Task: estimate the HSE06 hybrid DFT result for Mg(ClO4)2·4H2O (C2/m, monoclinic).
Answer: theoretical min. direct gap 7.64 eV and theoretical energy gap including spin-orbit interaction 7.64 eV

Q: What does r2SCAN meta-GGA give for CaSnF6 (Fm-3m, cubic)?
A: The electron effective mass is 0.76 m₀.

Q: What does r2SCAN meta-GGA give for ZrAuGe (Pnma, orthorhombic)?
A: The mean net atomic charge of Zr from Bader analysis is 1.53 e, the mean net atomic charge of Au from Bader analysis is -1.05 e and the mean net atomic charge of Ge from Bader analysis is -0.47 e.

Task: estimate the r2SCAN meta-GGA result for Rh2FeAl (Fm-3m, cubic).
Answer: μ_Rh 0.60 μB and μ_Fe 3.44 μB

Task: estimate the r2SCAN+rVV10 result for Ba7Br2Cl12 (P-6, hexagonal).
Answer: m_e* in the ab plane 0.70 m₀ and m_e*[001] 0.57 m₀

Task: estimate the r2SCAN+U result for SrCeEuNbO6 (P-1, triclinic).
Answer: volumetric mass density 6.41 g/cm3

Q: What does r2SCAN meta-GGA give for Sr2PtIrO6 (C2/m)?
A: The stiffness matrix element C44 is 91.6 GPa, the stiffness matrix element C55 is 34.0 GPa, the stiffness matrix element C66 is 18.3 GPa, the stiffness matrix element C15 is 1.2 GPa, the stiffness matrix element C25 is 4.6 GPa and the stiffness matrix element C35 is 37.7 GPa.

Q: What does r2SCAN+U+rVV10 give for Fr2NiBr5 (I4mm, tetragonal)?
A: The Ni 3d PDOS per atom integrated over occupied states is 8.3, the nickel 3d band centre (filled states only, valence band top at zero) is -3.49 eV, the Br 4p PDOS per atom integrated over occupied states is 5.5 and the bromine 4p band centre (filled states only, valence band top at zero) is -1.43 eV.

Q: What does r2SCAN+rVV10 give for NaAgCaBr4 (Imma)?
A: The electric field gradient V_zz at Na is 0.30 ×10²¹ V/m², the EFG asymmetry parameter η at the Na site is 0.43, the magnitude of C_Q(Na) is 0.750 MHz, the Na NQR frequency ν_NQR (highest line) is 0.386 MHz, the electric field gradient V_zz at Ag is -3.39 ×10²¹ V/m² and the EFG asymmetry parameter η at the Ag site is 0.56.

Task: estimate the r2SCAN meta-GGA result for NiCu5Al2 (P4/mmm, tetragonal).
Answer: bare intraband plasma frequency ħω_p 7.23 eV, smallest eigenvalue of the unscreened plasma frequency tensor 6.82 eV, lowest plasmon frequency 17.48 eV, Q_LSP (−ε′/ε″) at 633 nm 1.3, solar energy absorption of an opaque layer 27 % and daylight transmittance of a 10 nm film 41 %

Q: What does r2SCAN+rVV10 give for Sm2YIn3Te6 (C2/m, monoclinic)?
A: The DOS(E_F) (with SOC) is 0.02 per eV per atom.

Q: What does r2SCAN+U give for NiCr2Ti3(PO4)6 (P1, triclinic)?
A: The conduction-band effective mass at 19° from [1−1−1] is 14 m₀ and the conduction-band effective mass at 26° from [111] is 37 m₀.